According to G0W0@ωB97X-D3(BJ)//ωB97X-D3(BJ), gaseous As(SiH3)2 (name: bis(silyl)arsenic) (remark: not checked against measurements) has a binding energy of occupied level 1, counted from the highest, with levels of like energy grouped of 9.0 eV, a binding energy of occupied level 2, counted from the highest, with levels of like energy grouped of 9.6 eV, a binding energy of occupied level 3, counted from the highest, with levels of like energy grouped of 10.0 eV, a binding energy of occupied level 4, counted from the highest, with levels of like energy grouped of 10.3 eV, a binding energy of occupied level 5, counted from the highest, with levels of like energy grouped of 10.6 eV and a binding energy of occupied level 6, counted from the highest, with levels of like energy grouped of 12.5 eV.
According to HSE06, an Ar interstitial in wurtzite beryllium monoxide (remark: the carriers may be the host's own; a lower state may be missing; this method missed its lab check) has a lower end of the stable charge-state range of -4 e.
At the r²SCAN+rVV10 level, the reaction Al-N-H* + AlMe3 → Al-N-AlMe2* + CH4 (next cycle's ligand exchange; following N-H* + AlMe3 → N-AlMe2* + CH4 and then N-AlMe2* + NH3 → N-AlMe(NH2)* + CH4 and then N-AlMe(NH2)* + NH3 → N-Al(NH2)2* + CH4; the grafted Al is bonded to one N and two NH2 of the surface) on β-Si3N4(0001) functionalized with 6.0 NH2 and 6.0 NH per square nanometer (1.50 nm² cell) (remark: other bonds change too) shows a final length of the Al-N bond formed in the reaction of 1.95 Å.
At the binary-encounter-Bethe (BEB) theory on G0W0 levels//ωB97X-D3(BJ) level, gaseous ZnH(tBu) (name: (tert-butyl)hydridozinc) (remark: not checked against measurements) shows an electron kinetic energy at the ionisation cross-section peak (E_peak) of 76 eV.
According to r²SCAN+rVV10//rev-vdW-DF2, Si3H8 on Si-terminated CoSi2(111) with 5.4 Co atoms per nm² preadsorbed (1.12 nm² cell) (remark: the same calculation in rev-vdW-DF2 missed its lab check on clean surfaces; may include the slab's own magnetism; a pose with a barely broken bond is lower; an adsorbed state may be short-lived; it may split as it lands) has an adsorbate binding energy (negative = attractive) of -3.16 eV.
According to rev-vdW-DF2, SiHI2* on CsCl-structured RuSi(110), Ru/Si-terminated, precovered with 7.2 Cl nm⁻² (0.97 nm² cell) (remark: the layer rearranges into a higher form than its reference, and a lower one may exist) has an adsorbate net charge from Bader charge analysis of 0.22 e, a change in surface work function after adsorption of -0.38 eV and a maximum harmonic vibrational wavenumber of the adsorbate of 2184 cm^-1.
According to PBEsol (partly with r²SCAN force constants) + T-matrix and Boltzmann transport, a Mo interstitial in c-boron nitride (neutral, 1e20 defects/cm³) (remark: the same calculation in r2SCAN missed its lab check; from a small supercell, whose images affect the defect strongly) has a mean defect-induced phonon scattering rate at 3 THz of 12 ns⁻¹, a mean defect-induced phonon scattering rate at 4 THz of 120 ns⁻¹, a mean defect-induced phonon scattering rate at 6 THz of 490 ns⁻¹, a mean defect-induced phonon scattering rate at 8 THz of 420 ns⁻¹, a mean defect-induced phonon scattering rate at 12 THz of 350 ns⁻¹ and a mean defect-induced phonon scattering rate at 16 THz of 270 ns⁻¹.
According to r2SCAN, a Ga atom (with a share of the trapped electrons; neighbours O at 1.85, 1.89 and 1.92 Å; nearest metal Ga at 2.49 Å; 1.52 Å from the defect) at an O vacancy (charge 0; the missing O was bonded to 3 Ga; nearest metals Ga at 1.5 Å, Ga at 1.5 Å, Ga at 2.0 Å, Ga at 3.2 Å and Zn at 3.3 Å) in a-GaZnO (Ga:Zn = 5:1) (remark: such values missed their lab check; a learned potential made the glass; the sign means little, as η is near 1) has a nuclear quadrupole coupling constant C_Q of ⁷¹Ga of 16.9 MHz and a quadrupole asymmetry parameter η of 0.96.